First-principles data

Al3 As4 In1 (No. 25) / r2SCAN meta-GGA / lattice constant a 4.085 Å / cell parameter along the b axis 8.180 Å / unit-cell edge length c 5.775 Å / density ρ 4.264 g cm⁻³ / average distance from each atom to its closest neighbor 2.476 Å / mean separation ⟨d⟩ between arsenic and its 4 closest neighbors 2.504 Å
K2TlBr3 (Immm), (001) surface, 20.9 Å film / DFT (PBEsol) / surface formation energy 0.23 J/m²
TiAl12 (Im-3), (001) surface, 7.6 Å film / MS1 / E_vac − EF 4.15 eV
Nb1 Pd2 Si2 W1(010) slab (No. 11), slab thickness = 5.5 Å / HSE06 hybrid DFT (remark: doubtful: it includes the strain energy of another functional's geometry) / surface formation energy 2.40 J/m²
ZnGeAs2 (zinc germanium arsenide) (No. 115), substitutional aluminum on the germanium site, 1 of 8 replaced / r2SCAN meta-GGA / D(E) averaged from about 0.4 eV below to about 0.4 eV above EF 0.211 states/eV per atom
Au2 La3 Si4(010) slab (No. 12), slab thickness = 4.2 Å / optB88-vdW / E_vac − EF 3.39 eV
PtSi (platinum silicide), film, in (101) orientation,, roughly 8 angstroms thick / DFT (PBEsol) / D(E) averaged from about 0.2 eV below to about 0.2 eV above EF 0.482 states/eV per atom
Mn2 S4 Ti1 (No. 12) / r2SCAN meta-GGA (remark: doubtful) / shear modulus (VRH average) 32.14 GPa / VRH-averaged elastic modulus E 81.72 GPa / ν_VRH 0.271 / polycrystalline longitudinal sound velocity 5.236 km s⁻¹ / transverse sound velocity vt of the polycrystalline aggregate 2.933 km s⁻¹ / Debye temperature ΘD from the average sound velocity 369.8 K
La1 Ni1 O3 (No. 167) / HSE06 hybrid DFT / D(E) averaged from about 0.4 eV below to about 0.4 eV above EF 0.091 states/eV per atom / spin polarization near the Fermi level 100 % / largest on-site spin moment 1.211 Bohr magnetons
YNbO4 (P2/c), neutral Nb-on-Y antisite, 24-atom cell, from the pure elements / MACE-MPA-0 (machine-learned potential) / defect formation energy 4.66 eV
Cs2 Si1 Zn1 (No. 63) / r2SCAN meta-GGA / formation energy from the elements -0.09 eV/atom
Ag1 Al1 Y1 (No. 157), substitutional lead on the silver site (next to 6 Al and 3 Y), 1 of 9 replaced / DFT (PBEsol) / D(E) averaged from about 0.4 eV below to about 0.4 eV above EF 0.497 states/eV per atom